When Al2As4BGa (space group P3m1) (lattice parameters set to GaAl2BP4 values) is calculated with HSE06 hybrid DFT (remark: without LO-TO splitting), the highest optical phonon frequency at Γ is 703 1/cm.